formula  symmetry  system  theory  formation energy [eV atom⁻¹]
LiLa2NbO6  P21/c  -  r²SCAN  -3.32
CsBi$_2$F$_7$  Pmmn  no spin  r²SCAN  -2.70
LaEuPd$_6$  P4/mmm  -  r²SCAN  -0.70
Sr$_2$AlVO$_6$  Fm$\bar{3}$m  -  r2SCAN+rVV10  -3.19
Sc2CCl2  R-3m  -  optB86b-vdW  -1.76
Bi$_2$UO$_6$  Immm  -  r²SCAN  -2.18
Ba$_3$GeO  Pm$\bar{3}$m  -  PBE  -1.30
LiCrGeO$_4$  Pmc2$_1$  -  r2SCAN+U  -2.20